{"formula": "KCu2NbS4", "sg": "Ama2", "xc": "an optimally tuned hybrid (PBE-based)", "tuned fraction of short-range exact exchange [%]": 26.7, "Wannier spread Ω of the orbital used for tuning [Å²]": 2.23}
{"formula": "Ti₃GeO₈", "sg": "C222", "xc": "an optimally tuned hybrid (PBE-based)", "tuned fraction of short-range exact exchange [%]": 22.8, "Wannier spread Ω of the orbital used for tuning [Å²]": 1.06}
{"formula": "Cu2CdSnSeS3", "sg": "Cm", "xc": "an optimally tuned hybrid (PBE-based)", "tuned fraction of short-range exact exchange [%]": 26.2, "Wannier spread Ω of the orbital used for tuning [Å²]": 0.72}
{"formula": "Ag₂InGaS₄", "sg": "I4̄", "xc": "an optimally tuned hybrid (PBE-based)", "tuned fraction of short-range exact exchange [%]": 27.1, "Wannier spread Ω of the orbital used for tuning [Å²]": 2.17}
{"formula": "TlAg₇B₂₄O₄₀", "sg": "P1", "xc": "an optimally tuned hybrid (PBE-based)", "tuned fraction of short-range exact exchange [%]": 43.5, "Wannier spread Ω of the orbital used for tuning [Å²]": 0.71}
{"formula": "Ge₄Te₃S", "sg": "P2/c", "xc": "an optimally tuned hybrid (PBE-based)", "tuned fraction of short-range exact exchange [%]": 20.5, "Wannier spread Ω of the orbital used for tuning [Å²]": 4.58}
{"formula": "Tl2CdTe2", "sg": "Ibam", "xc": "an optimally tuned hybrid (PBE-based)", "tuned fraction of short-range exact exchange [%]": 27.8, "Wannier spread Ω of the orbital used for tuning [Å²]": 5.92}
{"formula": "BaLa₂ZnO₅", "sg": "I4/mcm", "xc": "an optimally tuned hybrid (PBE-based)", "tuned fraction of short-range exact exchange [%]": 23.4, "Wannier spread Ω of the orbital used for tuning [Å²]": 1.61}
{"formula": "RbTlS₄", "sg": "P1", "xc": "an optimally tuned hybrid (PBE-based)", "tuned fraction of short-range exact exchange [%]": 29.9, "Wannier spread Ω of the orbital used for tuning [Å²]": 2.32}
{"formula": "wurtz-stannite Cu₂MgSiS₄", "xc": "an optimally tuned hybrid (PBE-based)", "tuned fraction of short-range exact exchange [%]": 25.7, "Wannier spread Ω of the orbital used for tuning [Å²]": 3.41}
{"formula": "ZnIn₂GeO₆", "sg": "R3", "xc": "an optimally tuned hybrid (PBE-based)", "tuned fraction of short-range exact exchange [%]": 23.6, "Wannier spread Ω of the orbital used for tuning [Å²]": 1.17}
{"formula": "BaCuScS₃", "sg": "Cmcm", "xc": "an optimally tuned hybrid (PBE-based)", "tuned fraction of short-range exact exchange [%]": 29.9, "Wannier spread Ω of the orbital used for tuning [Å²]": 2.45}
{"formula": "Mg3Nb6O11", "sg": "P-3m1", "xc": "an optimally tuned hybrid (PBE-based)", "tuned fraction of short-range exact exchange [%]": 12.9, "Wannier spread Ω of the orbital used for tuning [Å²]": 4.92}
{"formula": "Sb₂TeSe₂", "sg": "R3m", "xc": "an optimally tuned hybrid (PBE-based)", "tuned fraction of short-range exact exchange [%]": 17.7, "Wannier spread Ω of the orbital used for tuning [Å²]": 4.34}
{"formula": "GaN", "xc": "an optimally tuned hybrid (PBE-based)", "tuned fraction of short-range exact exchange [%]": 22.0, "Wannier spread Ω of the orbital used for tuning [Å²]": 1.88}
{"formula": "HgZn4Te5", "sg": "R3m", "xc": "an optimally tuned hybrid (PBE-based)", "tuned fraction of short-range exact exchange [%]": 30.0, "Wannier spread Ω of the orbital used for tuning [Å²]": 5.11}
{"formula": "SrCu₂GeSe₄", "sg": "Ama2", "xc": "an optimally tuned hybrid (PBE-based)", "tuned fraction of short-range exact exchange [%]": 32.5, "Wannier spread Ω of the orbital used for tuning [Å²]": 2.44}
{"formula": "CdAl₄Sb₄S", "sg": "R3m", "xc": "an optimally tuned hybrid (PBE-based)", "tuned fraction of short-range exact exchange [%]": 35.3, "Wannier spread Ω of the orbital used for tuning [Å²]": 4.08}
{"formula": "orthorhombic InS", "xc": "an optimally tuned hybrid (PBE-based)", "tuned fraction of short-range exact exchange [%]": 23.3, "Wannier spread Ω of the orbital used for tuning [Å²]": 2.70}
{"formula": "SrB₂O₄", "sg": "Pbcn", "xc": "an optimally tuned hybrid (PBE-based)", "tuned fraction of short-range exact exchange [%]": 36.5, "Wannier spread Ω of the orbital used for tuning [Å²]": 1.11}
{"formula": "TiSnO₄", "sg": "Cmmm", "xc": "an optimally tuned hybrid (PBE-based)", "tuned fraction of short-range exact exchange [%]": 24.0, "Wannier spread Ω of the orbital used for tuning [Å²]": 0.95}
{"formula": "Rb₃W₂N₅", "sg": "I4₁", "xc": "an optimally tuned hybrid (PBE-based)", "tuned fraction of short-range exact exchange [%]": 15.9, "Wannier spread Ω of the orbital used for tuning [Å²]": 2.10}
{"formula": "AcNbO4", "sg": "I41/a", "xc": "an optimally tuned hybrid (PBE-based)", "tuned fraction of short-range exact exchange [%]": 24.3, "Wannier spread Ω of the orbital used for tuning [Å²]": 1.14}
{"formula": "Rb2PaF7", "sg": "C2/c", "xc": "an optimally tuned hybrid (PBE-based)", "tuned fraction of short-range exact exchange [%]": 41.2, "Wannier spread Ω of the orbital used for tuning [Å²]": 0.84}
{"formula": "Ag₂CdGeS₄", "sg": "Pmn2₁", "xc": "an optimally tuned hybrid (PBE-based)", "tuned fraction of short-range exact exchange [%]": 26.4, "Wannier spread Ω of the orbital used for tuning [Å²]": 2.18}
{"formula": "ilmenite-type CuVO₃", "sg": "R3̄", "xc": "an optimally tuned hybrid (PBE-based)", "tuned fraction of short-range exact exchange [%]": 17.1, "Wannier spread Ω of the orbital used for tuning [Å²]": 3.23}
{"formula": "ilmenite-type ZnGeO₃", "sg": "R3̄", "xc": "an optimally tuned hybrid (PBE-based)", "tuned fraction of short-range exact exchange [%]": 25.7, "Wannier spread Ω of the orbital used for tuning [Å²]": 0.90}
{"formula": "HgBeTe2", "sg": "I-42d", "xc": "an optimally tuned hybrid (PBE-based)", "tuned fraction of short-range exact exchange [%]": 30.2, "Wannier spread Ω of the orbital used for tuning [Å²]": 4.20}
{"formula": "Cu₂ZnGeSe₂S₂", "sg": "Pmn2₁", "xc": "an optimally tuned hybrid (PBE-based)", "tuned fraction of short-range exact exchange [%]": 26.5, "Wannier spread Ω of the orbital used for tuning [Å²]": 0.73}
{"formula": "CaIrO3-type MgGeO₃", "xc": "an optimally tuned hybrid (PBE-based)", "tuned fraction of short-range exact exchange [%]": 27.2, "Wannier spread Ω of the orbital used for tuning [Å²]": 0.85}
{"formula": "Ag₃AsS₄", "sg": "Pmn2₁", "xc": "an optimally tuned hybrid (PBE-based)", "tuned fraction of short-range exact exchange [%]": 25.3, "Wannier spread Ω of the orbital used for tuning [Å²]": 3.21}
{"formula": "Ag₂BeSnTe₄", "sg": "I4̄", "xc": "an optimally tuned hybrid (PBE-based)", "tuned fraction of short-range exact exchange [%]": 30.3, "Wannier spread Ω of the orbital used for tuning [Å²]": 3.20}